First-principles data

Compound  Space group  System  Theory  Ionization potential (IP) [eV]  observed
barium antimonate  P-31m  (0001) slab  r²SCAN  4.65  -
Ag3Mg2SbO6  R-3c  (11-20) slab  r²SCAN  5.47  -
SrZn2Sb2  P-3m1  (10-11) slab  r2SCAN+rVV10  3.86  -
AuGaSe2  Cc  (010) surface  r2SCAN+rVV10  5.74  -
Mg2ZnO3  P-3m1  (10-12) slab  r²SCAN  5.21  -
SrCu2S2  I4_1/amd  (100) slab  r²SCAN  4.60  -
Zn3SeS2  Cc  (010) slab  r²SCAN  6.20  -
InGaAsP  R3m  (11-20) surface  r²SCAN  5.13  -
InAlSb2  P-4m2  (112) slab  r2SCAN+rVV10  4.96  -
TlYP2Se6  P2_1  (001) slab  r2SCAN+rVV10  5.08  -
Ba3Hf2O7  I4/mmm  (001) surface  r²SCAN  3.94  -
4H-zinc sulfide  -  (11-20) slab  r²SCAN  6.39  ZnS (phase not stated): ionisation energy = 7.5 eV (photothreshold)
potassium tetrathiophosphate  Pnma  (010) slab  r²SCAN  4.08  -
Pb3O2Se  Cmcm  (110) slab  r²SCAN  4.35  -
cesium hypophosphite  Pnma  (210) slab  r²SCAN  6.23  -
CsPO2N2H4  P43212  (001) surface  r²SCAN  5.71  -
schafarzikite-type CoSb2O4  -  (110) slab  r²SCAN  4.92  -
Ba2Si3O8  P21/c  (102) surface  r2SCAN+rVV10  3.93  -
Bi2TeO6  Cmce  (131) surface  r²SCAN  6.81  -
Zn2NI  Pnma  (011) slab  r²SCAN  6.17  -
CdSb2O6  P-31m  (0001) slab  r²SCAN  7.30  -
ZnAl2O4  R-3  (11-20) surface  r²SCAN  6.24  -
tetragonal hafnium oxide  -  (101) slab  r²SCAN  7.29  -
CaBeSe2  Fdd2  (100) slab  r²SCAN  5.07  -